First-principles data

alpha-cristobalite SiO2 (101) surface carrying 4.9 × 10¹⁴ single silanols/cm², band of the O-H stretch of hydrogen-bonded OH bonded to La and Si (the higher in wavenumber of 2 such; one mode per cell) at the reacting site before the step La-O-H* + Hf(NMe2)4 → La-O-Hf(NMe2)3* + HNMe2 (earlier: LaCp3 binds at O-H and loses Cp as CpH, then H2O replaces the grafted group's Cp with OH, releasing CpH (twice)), 1.6 nm² surface cell / rev-vdW-DF2 (remark: such values missed their lab check in r2SCAN+rVV10; other bonds also changed, which the equation doesn't show) / ω_harm 3120 cm^-1